Relaxed structures from a DFT study of an O vacancy near the interface of amorphous Y2O3 on amorphous SiO2

They can include metastable forms and reference structures, such as a clean host or a free molecule. Learned potentials proposed many of the starting structures, and made any amorphous part.

A periodic cell (O259Si70Y80), relaxed in HSE06:
409
Lattice="11 11 0 -11 11 0 0 0 24.2653" pbc="T T T"
Y -9.8 11.956 0.009
Y 1.194 11.957 0.008
Si 1.226 5.885 0.168
Si 1.23 16.89 0.156
Y -1.962 6.699 0.438
Y -1.967 17.679 0.422
O -0.609 2.282 0.545
O -0.242 5.292 0.53
Y -3.715 9.649 0.49
Y 7.29 9.63 0.509
O -0.615 13.288 0.541
O -0.234 16.292 0.526
O -4.053 7.553 0.648
Si -6.744 11.899 0.624
Si 4.259 11.888 0.634
O 1.292 7.421 0.71
O 6.943 7.534 0.656
O 1.295 18.428 0.691
O -2.3 11.269 1.02
O 8.695 11.267 1.016
O 2.377 16.154 1.031
O 2.363 5.14 1.05
O 5.65 11.25 1.087
O -5.343 11.283 1.074
Y -5.874 6.685 1.165
Y 5.123 6.663 1.17
O -5.5 15.556 1.233
O 5.513 15.58 1.227
O -1.867 8.584 1.471
O -1.863 19.566 1.464
O -3.064 3.073 1.697
O -7.173 8.372 1.703
O 3.83 8.36 1.712
O -7.745 12.601 1.723
O 3.272 12.594 1.74
O -3.079 14.05 1.694
O -10.235 11.082 1.909
O 0.775 11.087 1.909
Y 3.738 3.743 2.13
Y 3.748 14.747 2.098
Y -0.948 3.963 2.276
O -2.387 5.838 2.347
Y -0.957 14.95 2.266
O -2.398 16.805 2.321
O 6.853 9.632 2.646
O -4.171 9.65 2.617
Y 7.126 12.092 2.649
Y -3.875 12.078 2.665
Y 2.073 7.054 2.835
Y -0.858 9.987 2.794
Y 2.069 18.078 2.822
Y -0.862 20.98 2.795
O -5.463 13.661 3.119
O 5.558 13.685 3.101
Y -4.077 4.439 3.213
Y -3.361 7.742 3.158
Y 7.646 7.703 3.155
Y -4.087 15.409 3.216
O 5.883 6.432 3.294
O -5.117 6.464 3.294
Y -9.16 12.092 3.462
Y 1.859 12.086 3.463
O 0.435 2.852 3.564
Y 4.785 9.424 3.631
O 0.452 13.851 3.551
O 3.309 16.208 3.648
O 3.307 5.211 3.674
O 0.721 8.611 3.723
Y -6.204 9.443 3.653
O 0.729 19.628 3.731
O 0.512 5.749 3.823
O 0.519 16.767 3.824
O -2.132 11.508 3.96
O 8.853 11.51 3.958
O -2.213 14.793 4.347
O -2.224 3.816 4.365
O 3.289 10.739 4.405
O -7.703 10.769 4.418
O -7.631 7.938 4.469
O 3.37 7.922 4.479
O -1.971 8.772 4.47
O -4.947 11.357 4.506
O 6.029 11.365 4.471
O -1.966 19.745 4.469
O 2.957 13.547 4.862
O -8.075 13.552 4.867
Y 1.667 4.351 5.05
Y -0.565 7.211 4.991
Y 1.668 15.344 5.025
Y -0.538 18.22 5.023
Y -1.068 2.056 5.112
Y -1.032 13.04 5.103
Y 4.588 6.22 5.208
O 6.309 8.358 5.247
Y -5.949 13.171 5.186
Y 5.086 13.201 5.172
Y 4.556 17.209 5.174
O -4.699 8.417 5.262
O -10.363 11.366 5.266
O 0.658 11.353 5.284
Y -9.044 9.379 5.42
Y 1.95 9.359 5.41
Y 7.556 10.224 5.36
Y -3.405 10.261 5.429
O -4.999 15.292 5.387
O 5.999 15.324 5.381
O -1.851 6.268 6.436
O -1.772 17.193 6.444
O 0.452 3.015 6.536
Y -3.065 4.461 6.539
O 2.957 5.451 6.531
O 0.511 13.99 6.518
Y -3.043 15.429 6.517
O 2.911 16.503 6.493
O 0.684 7.907 6.631
O -2.717 13.116 6.589
O 8.261 13.168 6.627
Y -8.937 12.426 6.744
Y 2.149 12.417 6.739
O 0.679 18.98 6.655
O -6.75 12.477 7.158
O 4.341 12.509 7.151
O 4.233 8.127 7.42
O -6.828 8.192 7.409
O 6.665 10.41 7.429
Y -4.646 7.978 7.493
Y 6.483 7.963 7.516
O 2.2 10.347 7.5
O -8.88 10.373 7.53
O -4.336 10.475 7.498
O -4.255 16.848 7.949
O -4.362 5.859 7.966
Y 2.349 7.013 7.974
Y 2.312 18.029 7.977
Y 0.078 9.938 8.302
Y 0.049 20.886 8.338
Y -1.038 6.721 8.411
O -1.995 8.906 8.419
Y 4.372 10.2 8.4
Y -6.675 10.294 8.404
Y 7.652 12.143 8.416
Y -3.305 12.216 8.424
Y -1.085 17.617 8.473
O -2.137 19.675 8.483
Y -0.123 3.228 8.633
O -1.951 4.503 8.622
Y -0.052 14.215 8.602
O -1.937 15.376 8.585
O 0.82 5.32 8.717
O 0.837 16.305 8.735
Y 4.317 13.833 8.845
Y -6.799 13.879 8.806
O 2.047 2.173 8.915
O -1.044 12.086 8.896
O 9.879 12.078 8.916
O 2.147 13.147 8.909
O 0.603 8.101 9.188
O 0.543 19.054 9.223
O -4.608 13.871 9.264
O 6.525 13.881 9.361
O -5.112 8.758 9.527
O 5.897 8.668 9.564
Y -3.762 4.943 9.839
Y -3.747 15.829 9.835
O 4.65 12.018 9.899
O -6.449 12.086 9.911
O 2.775 6.971 10.273
Y -3.159 9.159 10.308
O -7.764 9.698 10.326
O 3.276 9.676 10.343
O -10.31 10.579 10.343
O 0.755 10.613 10.324
O 2.788 17.973 10.258
O -2.431 6.897 10.355
Y 7.838 8.957 10.428
O 7.743 11.155 10.495
O -2.359 17.596 10.543
O 3.565 4.148 10.574
O -3.181 11.379 10.593
O 3.615 15.09 10.61
Y 1.603 5.199 10.691
Y 1.663 16.187 10.697
Y 2.626 11.746 10.831
Y -8.471 11.755 10.84
O 0.135 3.411 10.921
O 0.207 14.368 10.875
Y -0.957 11.724 11.045
O 5.532 5.848 11.115
O -5.506 5.934 11.088
Y -6.415 8.038 11.134
Y 1.354 8.588 11.101
Y 9.886 11.684 11.088
Y 1.331 19.566 11.126
Y 4.58 7.962 11.166
Y -4.907 12.69 11.445
O -0.041 6.515 11.47
Y 6.176 12.546 11.499
O -2.98 14.275 11.491
O -1.211 9.485 11.609
O 0.077 17.495 11.569
Si -1.624 6.423 11.694
Si 4.647 15.707 11.734
O -1.236 20.429 11.665
Si 4.567 4.708 11.757
O -2.274 4.926 11.884
Si -1.487 17.22 11.901
O 8.293 13.31 12.023
O 5.653 14.554 12.158
O -5.647 14.476 12.344
O 0.82 1.439 12.371
O 6.438 8.972 12.443
O -4.551 9.055 12.36
O 0.943 12.428 12.355
Si 0.459 13.943 12.427
Si 0.45 2.986 12.462
O -6.896 11.839 12.514
O 4.156 11.91 12.561
Si -2.192 15.047 12.659
O -7.919 8.37 12.816
O 3.067 8.398 12.819
Si -2.298 3.599 12.876
O 1.609 4.042 12.946
O 3.575 5.524 12.854
O 3.615 16.384 12.886
O -2.048 7.378 12.952
O 1.49 15.07 13
Si -1.444 8.886 13.087
O -1.974 18.31 13.054
Si -1.419 19.832 13.149
O -0.98 14.033 13.165
O -0.801 3.323 13.424
Si 2.318 5.222 13.829
O 0.033 8.757 13.752
Si -4.101 9.736 13.753
Si 6.9 9.681 13.82
O -2.462 9.898 13.823
O -4.754 11.273 13.82
O 0.081 19.758 13.779
O 8.539 9.821 13.893
O 6.249 11.222 13.856
Si 2.335 16.184 13.854
O 1.262 6.449 14.005
Si -6.417 11.453 13.976
Si 4.597 11.462 14.024
O -3.093 15.297 13.974
O -3.191 4.019 14.133
O 1.34 17.449 14.07
Si -7.511 8.588 14.348
Si 3.452 8.606 14.358
O -6.854 10.028 14.553
O 4.079 10.058 14.577
Si 0.823 7.797 14.811
Si 0.876 18.805 14.842
O -6.497 7.444 14.917
O 4.459 7.473 14.957
O -4.389 8.894 15.112
O -6.923 12.509 15.086
O -4.13 6.28 15.199
O 6.567 8.903 15.202
O 4.126 12.522 15.152
O 2.668 4.788 15.33
O 2.132 8.564 15.296
O 2.697 15.706 15.336
O -4.191 17.294 15.264
O 2.188 19.575 15.316
Si -3.6 15.813 15.396
Si -3.639 4.777 15.468
Si -5.051 7.521 15.652
Si 5.893 7.526 15.715
O -4.765 14.833 15.922
O 0.109 15.17 15.901
O 0.1 4.224 15.957
O -0.08 7.571 16.115
O 6.12 14.949 16.068
O -0.047 18.577 16.13
Si 1.655 4.15 16.42
Si 1.652 15.11 16.415
O 2.003 2.592 16.451
O -2.398 4.776 16.52
Si -7.634 12.749 16.512
O 1.99 13.551 16.49
O -2.369 15.786 16.46
Si 3.371 12.736 16.565
O -1.59 13.272 16.824
O -1.585 2.28 16.852
Si -1.148 3.833 16.914
Si -1.147 14.821 16.872
O -8.129 11.405 17.25
O -5.187 7.495 17.284
O 5.762 7.473 17.346
O 2.889 11.382 17.288
O -4.087 12.64 17.273
O 6.897 12.7 17.292
Si -5.021 13.983 17.258
O -6.576 13.621 17.361
Si 5.93 14.019 17.357
O 4.385 13.615 17.456
Si -0.438 7.906 17.651
O -1.943 8.472 17.669
Si -0.445 18.911 17.656
O -1.95 19.483 17.658
O 1.75 4.938 17.837
O 1.726 15.944 17.805
Si -2.578 12.546 17.883
Si 8.407 12.564 17.898
O -6.825 9.343 17.969
O 4.148 9.316 18.042
O -4.206 9.735 18.114
O 6.771 9.717 18.138
O -2.027 11.062 18.143
O 8.933 11.068 18.138
O -0.631 4.05 18.444
Si -5.416 8.694 18.358
Si 5.566 8.679 18.412
O 0.498 8.964 18.442
O -0.635 15.052 18.401
O 0.489 19.968 18.445
O -0.322 6.552 18.48
Si -2.663 9.637 18.516
Si 8.322 9.635 18.516
Si -7.571 10.646 18.546
O -0.345 17.557 18.486
Si 3.426 10.639 18.6
O -4.601 14.86 18.558
O 6.357 14.86 18.673
Si 0.453 5.187 18.806
Si 0.438 16.191 18.787
O -6.546 11.674 19.243
O 4.471 11.649 19.296
O -2.614 13.322 19.307
O 8.381 13.319 19.334
O -8.625 10.159 19.663
O 2.35 10.179 19.707
Si -3.833 14.239 19.847
Si 1.074 9.225 19.939
Si 7.174 14.221 19.919
Si 1.092 20.224 19.929
O -5.403 8.441 19.963
O 5.609 8.436 20.016
O -2.523 9.276 20.096
O 8.483 9.272 20.095
O 0.901 5.234 20.34
O 0.902 16.23 20.318
O -4.874 13.304 20.64
O 1.367 7.829 20.726
Si 5.005 12.142 20.73
Si -6.002 12.156 20.675
O 6.151 13.273 20.72
O 1.38 18.823 20.713
O -3.29 15.412 20.789
O -3.26 4.388 20.854
O 0.03 10.063 20.854
O 0.061 21.073 20.85
O 3.284 6.072 21.049
O 3.287 17.049 21.043
Si 1.701 6.313 21.243
Si 1.704 17.304 21.229
O -2.632 6.91 21.344
O -5.329 10.848 21.306
O -2.633 17.904 21.346
Si -5.537 9.238 21.402
O 5.666 10.837 21.377
Si -2.715 8.513 21.484
Si 8.302 8.507 21.486
Si 5.48 9.226 21.454
O -7.231 12.79 21.496
O 3.768 12.794 21.525
O -5.13 6.085 21.635
O 5.864 6.095 21.65
Si -3.58 5.659 21.793
Si -3.589 16.651 21.776
Si 4.37 5.797 22.216
O -6.819 8.885 22.202
O -4.11 8.907 22.23
Si 4.378 16.798 22.211
O 4.204 8.86 22.258
O 6.921 8.905 22.258
Si -0.323 10.035 22.438
Si -0.306 21.037 22.431
O -6.602 15.183 22.51
O 4.409 15.188 22.537
O -1.579 8.954 22.588
O -1.546 19.939 22.572
O 1.306 6.066 22.784
Si -7.354 13.765 22.783
Si 3.656 13.771 22.812
O 1.305 17.059 22.769
O -0.815 11.466 23.044
O 10.184 11.461 23.041
O -3.231 5.267 23.314
O 0.986 9.774 23.291
O -2.99 12.888 23.329
O 8.018 12.901 23.335
O -3.231 16.234 23.288
O 0.999 20.784 23.289
O 2.209 2.714 23.401
O 2.222 13.724 23.438
O 4.027 6.609 23.543
O 4.044 17.635 23.524
Y -8.129 8.736 23.925
Y 2.86 8.731 23.947
O -6.263 13.179 23.919
O 4.749 13.178 23.944
O -7.719 10.909 24.116
O 3.273 10.911 24.122
Y -4.215 14.408 24.128
Y 6.8 14.427 24.129
Si -1.759 12.35 24.168
Si 9.247 12.348 24.167
